DFT results

When an isolated sheet of Zr3S2Se3Te in Cm (number of layers: 2) is calculated with HSE06+D3, the electron affinity is 5.00 eV.

We ran r²SCAN on a sheet of Si2Se and found that its electron affinity is 4.65 eV.

We ran HISS+SOC on Te (010) in P2_12_12_1 (t_film = 4.2 Å) and found that its electron affinity is 4.23 eV. Experimentally, Te (P3121) has an electron affinity of 4.44 eV (298 K).

When a sheet of SnHgSe2 in R3m (1 layer) is calculated with rev-vdW-DF2 (remark: doubtful), the electron affinity is 4.71 eV.

When the (001) surface of YAgSe2 in P212121 (6.8 Å film) is calculated with EV93, the electron affinity is 3.34 eV.

When Al3BN2P2 (11-20) in P3m1 (t_film = 6.6 Å) is calculated with HSE06, the electron affinity is 3.19 eV.

We ran PBEsol on Na2KP (010) in Pmmn (t_film = 9.6 Å) and found that its electron affinity is 2.22 eV.

We ran HLE16 on BiKSe2 (11-20) in R3m (t_film = 4.2 Å) and found that its electron affinity is 3.09 eV.

When LaSO (110) in Cmce (t_film = 10.7 Å) is calculated with r²SCAN+D4, the electron affinity is 1.60 eV.

When ordered Ge0.75Si0.25 (001) in P2_1/m (H-capped slab of thickness 13.0 Å) is calculated with r²SCAN+rVV10, the electron affinity is 3.73 eV.

When an isolated sheet of ZnSnSeTe is calculated with HISS (remark: doubtful), the electron affinity is 4.52 eV.

We ran r²SCAN on the (100) surface of RbNa2TaSe4 in I-42m (7.5 Å film) and found that its electron affinity is 3.46 eV.

When neutral V(S) (next to 1 Sn and 2 W) in a sheet of MoWSnS6 (supercell size: 27 atoms) is calculated with r²SCAN, the electron affinity is 4.97 eV.

We ran HISS on neutral Mn(Mg) in a sheet of MnMg2Cl6 (supercell size: 27 atoms) and found that its electron affinity is 2.53 eV.

We ran r²SCAN on Ir2NbYSb2 (110) in Pmn2_1 (t_film = 8.0 Å) and found that its electron affinity is 3.69 eV.

When Ga5NP4 (100) in Imm2 (t_film = 3.7 Å) is calculated with HSE06@PBE, the electron affinity is 3.42 eV.

We ran LDA on beta-SrHN (010) (t_film = 3.9 Å) and found that its electron affinity is 1.02 eV.

We ran HSEsol on RbCsSb2S4 (100) in C2 (t_film = 19.7 Å) and found that its electron affinity is 2.51 eV.

When Cs2SiH6 (11-20) in P-3m1 (t_film = 11.5 Å) is calculated with PBEsol, the electron affinity is 1.92 eV.

When the (100) surface of Fr2SnI4 in I4/mmm (9.2 Å film) is calculated with HISS, the electron affinity is 3.32 eV.

We ran sX-LDA on N(S) in a sheet of ordered GaSe0.5S0.5 (1 in every 8 substituted) (remark: doubtful) and found that its electron affinity is 5.29 eV.

We ran LDA on Hg2MgSSe2 (010) in Cmc2_1 (t_film = 10.9 Å) and found that its electron affinity is 4.84 eV.

We ran LDA on a sheet of CaPS3 in C2/m (1 layer) and found that its electron affinity is 4.57 eV.

We ran N12 on GaNa4I5 (010) in C2/m (t_film = 9.1 Å) and found that its electron affinity is 1.94 eV.